crystal & case & theory & remark & quadrupole coupling C_Q of ⁷¹Ga [MHz] & field-gradient asymmetry η \\
\hline
amorphous InGaZnO4 of low density (5.24 g/cm³) & Ga atom (neighbours O at 1.84, 1.84 and 1.84 Å; H at 1.65 Å; nearest metal Zn at 2.87 Å; 1.65 Å from the defect) at an O vacancy holding one H (charge -1; as H on metal; the missing O was bonded to 1 In, 1 Ga and 1 Zn; nearest metals Ga at 1.8 Å, Zn at 2.1 Å, In at 2.3 Å, Zn at 2.9 Å and Zn at 3.2 Å) & r²SCAN & such values missed their lab check; a learned potential made the glass; it may ionize in a larger cell; metals trap two of the electrons, and in HSE06 such forms are almost never as stable as charge +1 & 22.7 & 0.41 \\